According to HSE06, a defect pair of N at the O position and N at the O position in rock-salt MgO (charge -1, spin 1/2, about D2h symmetry) has a total spin population on the Mg atoms of 0.05 electrons, a total spin population on the N atoms of 0.89 electrons and a total spin population on the O atoms of 0.06 electrons. At the r2SCAN on r2SCAN+rVV10 geometries level, a C atom (in C4H10AlO3; bonded to 2 H, C and Al; one of 2 alike) of the adsorbed product of the step O-AlEt2* + O3 → O-AlEt(CH2CH2-OOOH)* (earlier: AlEt3 monomer binds at O-H and loses Et as C2H6) on hydroxylated α-Al2O3(0001) (15.3 bridging OH/nm²) (coverage 0.73 per nm²) (remark: the product may have lower forms) shows a net Bader charge of the carbon atom in the ground state of -0.63 e, a Bader charge of C with the core hole (hole charge included) of -1.28 e, an increase in the adsorbate's Bader electron population with the core hole (an overestimate of the charge transfer) of 0.11 and a difference between the highest and lowest initial-state C 1s shifts of like atoms of 0.16 eV. At the HSE06 (relaxed in HSE06) level, O at an interstitial site in amorphous In-Ga-Zn oxide (In:Ga:Zn = 4:1:1 at. ratio) (at a site where it rests at charge 0 as a peroxide ion, with O bonded to Zn at 2.01 Å, In at 2.21 Å, In at 2.65 Å, and O bonded to In at 2.20 Å, In at 2.26 Å) (remark: a learned potential made the glass; not checked against measurements, and a related check on crystals missed; one site in one model; includes a lasting rearrangement of the glass) shows an E_c − ε(-/2-) of 0.99 eV and an ε(-/2-) − E_v of 1.36 eV. According to RPBE on rescaled r2SCAN geometries, a free-standing [100] NW (diameter 1.32 nm) of ZrSi2 (space group Cmcm) (30 atoms per repeat, as Zr10Si20) (remark: partly reconstructed from the ideal cut) has a N(E_F) of 0.404 states/(eV atom). At the harmonic transition-state theory on r2SCAN+rVV10//rev-vdW-DF2 level, the splitting of surface-bound H2O2 into 2 surface-bound OH fragments on molybdenum(110) with a pre-existing chlorine coverage of 8.9 atoms per nm² (1.12 nm² cell) (remark: the same calculation in rev-vdW-DF2 missed its lab check on clean surfaces' barriers; the layer rearranges into a higher form than its reference, and a lower one may exist; the barrier may be too high, as the path starts above the reactants' lowest state; the saddle is mainly another motion than the bond's breaking) shows a base-10 logarithm of the per-site reverse rate constant in s⁻¹ at 300 °C and unit coverages of -37.5. At the HSE06 on r2SCAN geometries level, an O atom (bonded to 1 In and 3 Zn at 1.95 to 2.12 Å) in a-InGaZnO4 (cooling rate 3 K/ps) (defect-free, quenched sample 6) (remark: such values missed their lab check; a learned potential made the glass) shows a ¹⁷O quadrupole coupling constant (C_Q) of 1.83 MHz. At the binary-encounter-Bethe (BEB) theory on G0W0 levels//ωB97X-D3(BJ) level, gaseous Ta(OMe)2 (name: dimethoxotantalum) (remark: not checked against measurements; a ground state's spin is unsure) shows a total ionisation cross section σ_ion for 50 eV electrons of 15.6 Å², a total ionisation cross section σ_ion for 70 eV electrons of 16.2 Å², a total ionisation cross section σ_ion for 100 eV electrons of 15.6 Å², a total ionisation cross section σ_ion for 200 eV electrons of 12.4 Å², a total ionisation cross section σ_ion for 500 eV electrons of 7.32 Å² and a total ionisation cross section σ_ion for 1000 eV electrons of 4.45 Å². According to binary-encounter-Bethe (BEB) theory on Hartree-Fock orbitals with an ωB97M-V threshold, gaseous Pt(CO)3(py) (name: tricarbonyl(pyridine)platinum) (remark: not checked against measurements) has a maximum total electron-impact ionization cross section of 25.3 Å² and an electron energy E_max at peak ionization cross section of 84 eV. According to r2SCAN, an O atom (bonded to 2 In and 2 Zn; 2.63 Å from the defect) at an O vacancy (charge +2; the missing O was bonded to 4 Zn; nearest metals Zn at 2.0 Å, Zn at 2.1 Å, Zn at 2.3 Å, Zn at 2.5 Å and Zn at 3.5 Å) in amorphous In-Zn mixed oxide with a molar In-to-Zn ratio of 1:2 (remark: such values missed their lab check; a learned potential made the glass; includes a lasting rearrangement of the glass) has a ¹⁷O quadrupole coupling constant (C_Q) of -1.92 MHz and an electric field gradient asymmetry parameter of 0.51. According to RPBE, GaN (space group F-43m) (in shear on (111) along [11-2], other stresses relaxed) has a shear stress (true) at 1.4% applied shear strain of 1.01 GPa, a shear stress (true) at 3.5% applied shear strain of 2.42 GPa, a shear stress (true) at 7% applied shear strain of 4.52 GPa, a shear stress (true) at 10.5% applied shear strain of 6.30 GPa, a shear stress (true) at 14% applied shear strain of 7.80 GPa and a shear stress (true) at 17.5% applied shear strain of 9.09 GPa. According to PBEsol on HSE06 geometries, a defect pair of B at the Si position and H at an interstitial site in HfSiO4 (space group I41/amd) (charge -1, spin 1/2, about C1 symmetry, nucleus: Hf with 8 O at 2.10 to 2.35 Å, 3.41 Å from the atom with the most spin) (remark: this charge is never the stable one; the isotropic part lacks core polarization) has an isotropic hyperfine coupling constant of ¹⁷⁷Hf of 30.9 MHz and a ¹⁷⁷Hf dipolar HFC A_dip (A∥ = A_iso + 2A_dip) of 1.40 MHz. At the G0W0@ωB97X-D3(BJ)//ωB97X-D3(BJ) level, gaseous SO2F2 (name: sulfuryl fluoride) shows a binding energy of the occupied level numbered 1 from the HOMO, degenerate sets counted once of 13.6 eV, a binding energy of the occupied level numbered 2 from the HOMO, degenerate sets counted once of 14.1 eV, a binding energy of the occupied level numbered 3 from the HOMO, degenerate sets counted once of 15.3 eV, a binding energy of the occupied level numbered 4 from the HOMO, degenerate sets counted once of 15.6 eV, a binding energy of the occupied level numbered 5 from the HOMO, degenerate sets counted once of 16.9 eV and a binding energy of the occupied level numbered 6 from the HOMO, degenerate sets counted once of 17.7 eV. According to r2SCAN+rVV10 on rev-vdW-DF2 geometries, an ordered monolayer of the phosphonic acid C7H9O3P (R-PO(OH)2 → RPO3H* + ½ H2, R = benzyl) on clean Ta(110) single-crystal surface (remark: not checked against measurements; a small difference, which magnifies errors) has an incremental reaction energy per added molecule (3.72 → 4.35 nm⁻², negative if exothermic) of -2.9 eV and an incremental reaction energy per added molecule (4.35 → 5.21 nm⁻², negative if exothermic) of -0.5 eV. At the HSE06 on r2SCAN geometries level, an O atom (bonded to 1 Ga and 3 Zn; 3.37 Å from the defect) at interstitial H (charge -1; as a hydroxyl; nearest metals Ga at 2.3 Å, Zn at 2.4 Å, Zn at 2.6 Å, Zn at 2.7 Å and Zn at 3.0 Å) in amorphous Ga-Zn oxide (Ga:Zn = 1:2) (remark: such values missed their lab check; a learned potential made the glass; metals trap two of the electrons, and in HSE06 such forms are almost never as stable as charge +1; includes a lasting rearrangement of the glass) shows a ¹⁷O quadrupole coupling constant (C_Q) of -3.38 MHz. According to collision-limit rate theory on ωB97M-V//ωB97X-D3(BJ), the gas-phase formation of Hf(CH3)4 and Al(CH3)2Cl from Hf(CH3)3Cl and Al(CH3)3 via ligand exchange (remark: not checked against measurements; no saddle was found, and the real rate may be far lower) has a common logarithm of an upper bound on the second-order rate coefficient in cm³ molecule⁻¹ s⁻¹ at 100 °C in the infinite-pressure limit of -15.6, a common logarithm of an upper bound on the second-order rate coefficient in cm³ molecule⁻¹ s⁻¹ at 200 °C in the infinite-pressure limit of -14.3, a common logarithm of an upper bound on the second-order rate coefficient in cm³ molecule⁻¹ s⁻¹ at 300 °C in the infinite-pressure limit of -13.4 and a common logarithm of an upper bound on the second-order rate coefficient in cm³ molecule⁻¹ s⁻¹ at 400 °C in the infinite-pressure limit of -12.8. At the G0W0@ωB97X-D3(BJ)//ωB97X-D3(BJ) level, gaseous HfOF2 (name: difluorooxohafnium) (remark: not checked against measurements) shows a binding energy of the occupied level numbered 1 from the HOMO, degenerate sets counted once of 11.2 eV, a binding energy of the occupied level numbered 2 from the HOMO, degenerate sets counted once of 11.3 eV, a binding energy of the occupied level numbered 3 from the HOMO, degenerate sets counted once of 11.5 eV, a binding energy of the occupied level numbered 4 from the HOMO, degenerate sets counted once of 14.8 eV, a binding energy of the occupied level numbered 5 from the HOMO, degenerate sets counted once of 15.2 eV and a binding energy of the occupied level numbered 6 from the HOMO, degenerate sets counted once of 15.6 eV.